DFT-r2SCAN predicts that a (11-20)-oriented surface of BaLaAl₂Ge₂ (P-3m1) (8.6 Å film) has an average DOS within approximately ±0.2 eV of the Fermi level of 0.430 states/eV per atom.
vdW-DF-cx gives the (010) surface of ScHf2Zr3N6 (C2/m) (14.4 Å film) an average DOS within approximately ±0.2 eV of the Fermi level of 0.372 states/eV per atom.
DFT-HSE06 predicts that a (100)-oriented surface of Au₂ZnAl₂ (Pmmn) (10.7 Å film) has an average DOS within approximately ±0.2 eV of the Fermi level of 0.240 states/eV per atom.
BLYP predicts that a (100)-oriented surface of IrPd₂Zn₅ (I4/mmm) (3.9 Å film) (remark: doubtful) has an average DOS within approximately ±0.2 eV of the Fermi level of 0.409 states/eV per atom.
GAM predicts that a (110) film of ScAuAg (about 7 Å thick, with Cd for the outermost Ag) has an average DOS within approximately ±0.2 eV of the Fermi level of 0.564 states/eV per atom.
r2SCAN+SOC gives the (001) surface of TaRh2 (Cmcm) (7.8 Å film) an average DOS within approximately ±0.2 eV of the Fermi level of 0.736 states/eV per atom.
DFT-PBEsol gives a (11-20)-oriented surface of La₂AgIn₃ (P3m1) (9.8 Å film) an average DOS within approximately ±0.2 eV of the Fermi level of 0.821 states/eV per atom.
DFT (LDA) gives a (11-20)-oriented surface of ZrCuGa (P-6m2) (10.4 Å film) an average DOS within approximately ±0.2 eV of the Fermi level of 0.726 states/eV per atom.
DFT-PBEsol predicts that a (100) thin film of BaAuNiSn₂ (about 9 Å thick (on the ordered crystal's own axes), with In for the outermost Sn) has an average DOS within approximately ±0.2 eV of the Fermi level of 0.617 states/eV per atom.
DFT-r2SCAN gives a (110)-oriented surface of Ta₃W₄Cr (P4/mmm) (6.7 Å film) an average DOS within approximately ±0.2 eV of the Fermi level of 0.876 states/eV per atom.
DFT-HSE06 predicts that Y₆PdBi₂ (P-62m) has an average DOS within approximately ±0.2 eV of the Fermi level of 1.029 states/eV per atom.
AM05 predicts that Pd₂NiAu (R-3m) has an average DOS within approximately ±0.2 eV of the Fermi level of 1.334 states/eV per atom, a Fermi-surface average of vF of 2.548 10⁵ m/s, a spin polarisation near the Fermi level of -71.56 % and a largest local magnetic moment (spin contribution) of 0.874 μ_B.
DFT-PBEsol gives a (100) thin film of Pd₈Ag (about 8 Å thick ({110} on the underlying cubic axes), with Co for the outermost Pd) an average DOS within approximately ±0.2 eV of the Fermi level of 1.246 states/eV per atom, a spin polarisation near the Fermi level of -77.08 % and a largest local magnetic moment (spin contribution) of 2.071 μ_B.
DFT-PBEsol gives a (110)-oriented surface of V₄W₃Mn (P4/mmm) (4.2 Å film) an average DOS within approximately ±0.2 eV of the Fermi level of 1.467 states/eV per atom.
DFT-HSE06 gives a (11-20)-oriented surface of HfTi₃C₂N₂ (R3m) (7.7 Å film) an average DOS within approximately ±0.2 eV of the Fermi level of 0.255 states/eV per atom.
DFT-r2SCAN predicts that a (001)-oriented surface of Ba₂InO₄ (I4/mmm) (13.2 Å film) has an average DOS within approximately ±0.2 eV of the Fermi level of 1.170 states/eV per atom.
DFT-r2SCAN predicts that a (110) thin film of LaYRhCu (about 10 Å thick) (remark: doubtful) has an average DOS within approximately ±0.2 eV of the Fermi level of 0.807 states/eV per atom.
DFT-PBEsol predicts that the (110) surface of Hf2NbGe (P4/mmm) (4.9 Å film) has an average DOS within approximately ±0.2 eV of the Fermi level of 1.288 states/eV per atom.
r2SCAN-L predicts that RhZn₈ (I4/mmm) has an average DOS within approximately ±0.2 eV of the Fermi level of 0.260 states/eV per atom.
DFT-PBEsol gives the (101) surface of BaMn2Bi2 (I4/mmm) (12.9 Å film) (remark: not the ground state) an average DOS within approximately ±0.2 eV of the Fermi level of 0.597 states/eV per atom, a spin polarisation near the Fermi level of 55.39 % and a largest local magnetic moment (spin contribution) of 3.191 μ_B.
WC gives the (100) surface of Ca6ZnAl (I4/mmm) (5.3 Å film) (remark: doubtful) an average DOS within approximately ±0.2 eV of the Fermi level of 0.986 states/eV per atom.
vdW-DF-cx predicts that a (110)-oriented surface of TiVC (I4₁md) (8.5 Å film) has an average DOS within approximately ±0.2 eV of the Fermi level of 0.835 states/eV per atom.
DFT-r2SCAN predicts that a (11-20)-oriented surface of CoNi₂Cu (R-3m) (7.4 Å film) has an average DOS within approximately ±0.2 eV of the Fermi level of 0.783 states/eV per atom, a spin polarisation near the Fermi level of -59.69 % and a largest local magnetic moment (spin contribution) of 2.115 μ_B.
DFT (LDA) gives a (100)-oriented surface of Ti₂BN (Cmcm) (4.7 Å film) an average DOS within approximately ±0.2 eV of the Fermi level of 0.737 states/eV per atom.
PBEsol+SOC predicts that the (10-11) surface of Po (R-3m) (13.1 Å film) has an average DOS within approximately ±0.2 eV of the Fermi level of 0.469 states/eV per atom.
DFT-r2SCAN gives a (110)-oriented surface of IrNi₄Zn₅ (P4/mmm) (8.3 Å film) (remark: doubtful) an average DOS within approximately ±0.2 eV of the Fermi level of 0.541 states/eV per atom.
WC gives Ta₅Cr (Cmmm) an average DOS within approximately ±0.2 eV of the Fermi level of 1.179 states/eV per atom.
DFT-HSE06 predicts that the (110) surface of TiVRuSn (F-43m) (6.7 Å film) has an average DOS within approximately ±0.2 eV of the Fermi level of 0.170 states/eV per atom, a spin polarisation near the Fermi level of 91.70 % and a largest local magnetic moment (spin contribution) of 2.715 μ_B.
DFT-r2SCAN predicts that a (010)-oriented surface of Sr₂ZnGeN (P2₁/m) (7.5 Å film) has an average DOS within approximately ±0.2 eV of the Fermi level of 0.692 states/eV per atom.
DFT-PBEsol predicts that the (11-20) surface of TiNbCAs (P-3m1) (8.1 Å film) has an average DOS within approximately ±0.2 eV of the Fermi level of 0.411 states/eV per atom.
DFT-r2SCAN gives a (110)-oriented surface of La₅Ag₃ (P4/mmm) (10.6 Å film) an average DOS within approximately ±0.2 eV of the Fermi level of 1.147 states/eV per atom.
DFT-r2SCAN predicts that a (100)-oriented surface of PdPtGe (P4/nmm) (3.8 Å film) (remark: doubtful) has an average DOS within approximately ±0.2 eV of the Fermi level of 0.394 states/eV per atom.